Task: estimate the r²SCAN result for WCa$_{2}$H$_{6}$ (space group R$\bar{3}$m).
Answer: net magnetic moment 0.22 μB/atom

Task: estimate the r²SCAN result for B$_{37}$N$_{35}$ (space group P3m1).
Answer: net magnetic moment 0.00 μB/atom

Task: estimate the r2SCAN+U result for Mo$_{2}$O$_{3}$ (molybdenum(III) oxide) (space group Pbcn).
Answer: net magnetic moment 0.00 μB/atom

Q: What does r2SCAN+rVV10 give for Sn$_{2}$ZrNa$_{2}$O$_{7}$ (space group P$\bar{1}$)?
A: The net magnetic moment is 0.00 μB/atom.

Task: estimate the HSE result for K$_{2}$TiO$_{4}$ (space group C222$_{1}$).
Answer: net magnetic moment 0.00 μB/atom

Task: estimate the r²SCAN result for MgInBO4 (space group Pnma).
Answer: net magnetic moment 0.00 μB/atom

Task: estimate the r2SCAN+U result for MnN (manganese mononitride) (space group P4/mmm) (remark: the magnetic order is undecided).
Answer: net magnetic moment 0.21 μB/atom

Task: estimate the r2SCAN+rVV10 result for UB6O12 (space group R-3).
Answer: net magnetic moment 0.00 μB/atom

Task: estimate the HSEsol result for Sn$_{2}$Al$_{8}$Zn$_{15}$Ag$_{8}$Te$_{31}$ (space group P1).
Answer: net magnetic moment 0.00 μB/atom

Q: What does HSE give for Al$_{11}$Sc$_{8}$La$_{12}$BO$_{48}$ (space group I$\bar{4}$)?
A: The net magnetic moment is 0.00 μB/atom.

Task: estimate the r²SCAN result for Pt$_{4}$NiCo$_{4}$ (space group Cmcm).
Answer: net magnetic moment 1.16 μB/atom

Q: What does r2SCAN+rVV10 give for Ta$_{2}$HgS$_{4}$ (space group Pmm2)?
A: The net magnetic moment is 0.00 μB/atom.

Task: estimate the r2SCAN+rVV10 result for Sm$_{5}$Sr$_{16}$K$_{3}$Sb$_{2}$S$_{22}$ (space group Cm) (remark: 4f moments left out).
Answer: net magnetic moment 0.00 μB/atom

Task: estimate the r²SCAN result for V$_{2}$O$_{11}$S$_{2}$ (space group P2$_{1}$/c).
Answer: net magnetic moment 0.00 μB/atom

Q: What does r²SCAN give for ZnIn$_{2}$Se$_{4}$ (zinc indium selenide) (space group Fd$\bar{3}$m)?
A: The net magnetic moment is 0.00 μB/atom.

Q: What does r²SCAN give for Zn$_{3}$Au$_{3}$Pt$_{10}$ (space group C2/m)?
A: The net magnetic moment is 0.00 μB/atom.